wurtzite AlN with Mg on 25% of the cation sites and Sn on 25% of the cation sites, stress-free, one quasi-random Al24Mg12Sn12N48 cell, single domain by HSE06 (remark: the same calculation in r2SCAN+rVV10 missed its lab check) → piezoelectric constant d33 7.8 pm/V, piezoelectric constant d31 -3.3 pm/V, piezoelectric constant d15 -4.4 pm/V, piezoelectric constant d33,f of a clamped film (along c) 5.59 pm/V
polar o-Hf$_{0.5}$Zr$_{0.5}$O$_{2}$ with 6.25% of the cations replaced by La and 1.56% of the O sites left vacant as compensation, epitaxially strained to the (001) plane of the polar phase at -2% biaxial strain, in its own lowest-energy orientation, single Hf$_{15}$Zr$_{15}$La$_{2}$O$_{63}$ SQS by r²SCAN+rVV10 (remark: not checked against measurements) → shortest edge of the pseudocubic cell 4.965 Å, middle edge of the pseudocubic cell 5.176 Å, longest edge of the pseudocubic cell 5.302 Å
the reaction Rh(cyclo[C(CHCH3)CHCHCHCH])(chd)* → Rh(chd)* + cyclo[C(CHCH3)CHCHCHCH]* on Rh(111), chd: 1,3-cyclohexadiene by harmonic transition-state theory on RPBE//rev-vdW-DF2 (remark: the barrier may be far too high, as the path may not begin at the reactant's lowest pose; the saddle is mainly another motion than the bond's breaking) → log10 of the forward rate constant in s⁻¹ (200 °C) 5.0, log10 of the forward rate constant in s⁻¹ (300 °C) 6.4, log10 of the forward rate constant in s⁻¹ (400 °C) 7.4, log10 of the backward rate constant in s⁻¹ (300 °C, per site at unit coverages) -3.9
single Pt adatom on suspended single-layer 1H-MoS$_{2}$ containing one S vacancy in its upper face, at 2% biaxial tension, adsorption geometry, approach from the underside by r²SCAN+rVV10 (remark: this method missed its lab check) → height above the sheet's mid-plane -2.66 Å
gas-phase dissociative electron attachment e⁻ + AuMe(N2) → AuMe⁻ + N2 by CCSD(T)//ωB97X-D3(BJ) (remark: not checked against measurements) → thermochemical threshold energy at 0 K -0.04 eV
thermal ALD of Mo on Mo(110) from MoHCp(CO)3, then O3, then H2, doses: 10 Pa for 2 s then 100 Pa for 10 s then 100 Pa for 10 s, with 5 s purges by a mean-field microkinetic model on r²SCAN+rVV10//rev-vdW-DF2 (worse than guessing on published processes) (remark: this model missed its lab check; the model has no sink for the precursor's carbon, so any that stays limits growth; saturation is unsure, as dense layers rebuild the surface; self-limited growth) → net Mo growth per cycle (400 °C) 4.9 atoms/nm²
gaseous GaMe2(OH2)⁻, singlet, in loosely held pieces, anion of: aquadimethylgallium by ωB97X-D3(BJ) → Hirshfeld charge on the Ga atom -0.04 e
Ti-doped polar orthorhombic HfO$_{2}$ (Pca2₁) with Ti on 12.5% of cation sites, film orientation (111), 0% biaxial strain, Hf$_{28}$Ti$_{4}$O$_{64}$ simulation cell, one quasi-random structure by r2SCAN (remark: not checked against measurements) → mean static permittivity (at fixed strain) 26.9, static permittivity normal to the film (at fixed strain) 25.9, mean optical permittivity 4.97, static permittivity along the long axis a (at fixed strain) 22.4, static permittivity along b (at fixed strain) 29.3, static permittivity along the polar axis c (at fixed strain) 29.1
α-cristobalite SiO$_{2}$(101) surface with 4.9 single silanol groups per nm², N atom (in C4H12NSi; bonded to 2 C and Si; accepting an H bond from O) of the adsorbed product of the step O-H* + SiH2(NEt2)2 → O-SiH2(NEt2)* + HNEt2, surface coverage 0.61 nm⁻² by PBEsol ΔSCF on r²SCAN+rVV10 geometries (remark: its lab check passed, but had no case like this; the product may have lower forms) → core-level N 1s binding energy (from the vacuum level of the adsorbate-free surface, calibrated to one measured line) 404.58 eV
V_O in low-density a-InGaZnO$_{4}$ (4.75 g/cm³) by DD-PBE0 (remark: a learned potential made the glass; not checked against measurements; in r2SCAN it would probably ionise first at most sites; a larger cell would probably lower r2SCAN's barrier at most sites) → standard deviation over sites of the lowest single-hop barrier (charge 0, the vacancy moves) 0.60 eV
the Σ9 (114)[1-10] symmetric tilt grain boundary in CsCl-type RhAl by RPBE (remark: not checked against measurements) → work of separation 3.06 J/m²
CoSi$_{2}$(111) (bare, Si-Co-Si termination), C atom (in C2H5; bonded to 3 H and C) of reacted ZnEt2 (split into C2H5Zn (on Co and Si) and C2H5 (on Si)), surface coverage 0.91 nm⁻² by PBEsol ΔSCF on r²SCAN+rVV10 geometries (remark: its lab check passed, but had no case like this; other products may be lower) → core-level C 1s binding energy (from the Fermi level, calibrated to one measured line) 283.91 eV
reaction Al(dmap)I2* → Al(dmap)I* + I* on Al-terminated θ-CuAl2(001), dmap: 1-dimethylamino-2-propoxide by optB88-vdW//rev-vdW-DF2 (remark: the same calculation in rev-vdW-DF2 missed its lab check) → activation barrier from the adsorbed reactant 0.04 eV, energy of the transition state relative to the gas-phase reactant -2.23 eV
wurtzite GaN with a Sc cation site fraction of 33.3% and every dopant column along c fully occupied, Ga$_{32}$Sc$_{16}$N$_{48}$ supercell, zero stress, monodomain by r2SCAN (remark: not checked against measurements) → elastic constant C11 287 GPa, elastic constant C12 137 GPa, elastic constant C13 119 GPa, elastic constant C33 253 GPa, elastic constant C44 78 GPa
the aqueous half-reaction [Co(H2O2)(O2)(H2O)4]⁺ + e⁻ ⇌ [Co(HO2)2(H2O)3] + H2O, ligand, in any protonation state: peroxide by PBE0-D3(BJ)/SMD//B3LYP-D4 with 12 explicit outer waters (remark: the method's mean absolute error on like measurements is 0.19 V; a ligand is largely a radical, so the oxidation state is only formal) → standard reduction potential vs SHE 0.59 V
monoclinic ZrO$_{2}$ (P2$_{1}$/c), oxygen vacancy ($\mathrm{V_{O}}$), O site with 3 Zr ligands, mean bond length 2.09 Å, net spin moment 1 μB when the charge is +1 and 0 μB when it is 0, metastable geometry at charge 0 by HISS (remark: such values missed their lab check) → relaxation energy (charge +1, from the geometry of charge 0) 1.01 eV, Huang Rhys factor (charge +1, from the geometry of charge 0) 25, effective phonon energy (charge +1, along the +1/0 configuration coordinate) 34 meV, relaxation energy (charge 0, from the geometry of charge +1) 0.93 eV, Huang Rhys factor (charge 0, from the geometry of charge +1) 24, effective phonon energy (charge 0, along the +1/0 configuration coordinate) 32 meV